Simulation summary

crystal, space group, method, remark, Fermi-surface average of v_F [10⁵ m/s]
rhombohedral Hg2AsF, #160, GGA-PBEsol, doubtful, 5.273